Simulation summary

Formula & Space group & Functional & Reflectance trough wavelength [nm] & Reflectivity at the dip wavelength [%] \\
\hline
cubic Ca₆Mg₂P & Fm3̄m & r2SCAN & 540 & 38 \\
tetragonal Ag₂La₃Zn & P4/mmm & r2SCAN & 600 & 53 \\